Simulation summary

Calculations on an O dangling bond (backed by two Hf) with F in place of the O near the interface of amorphous HfO2 on monolayer WS2 (1.5 Å into the amorphous HfO2 from interface 2) with HSE06+D3(BJ) (remark: one site in one model; not checked against measurements) yield a passivation reaction energy (negative if exothermic) exchanging atoms with F2 molecules and O2 molecules (Fermi level at mid-gap of monolayer WS2) of -2.32 eV. Calculations on F substituting for the O of an O dangling bond backed by a single Si, near the a-SiO2/monolayer MoS2 interface (0.5 Å deep in a-SiO2, measured from interface 1) with r2SCAN+rVV10 (remark: one site in one model; not checked against measurements) yield a passivation reaction energy (negative if exothermic) exchanging atoms with F2 molecules and O2 molecules (Fermi level at mid-gap of monolayer MoS2) of -3.13 eV.